Simulation summary

Compound  Space group  Method  Cell volume per atom [Å³/atom]
Pt6Zn2N  P4/mmm, no. 123  HSE  14.4
Ti2MoAl5  I4/mmm  GGA-PBEsol  15.3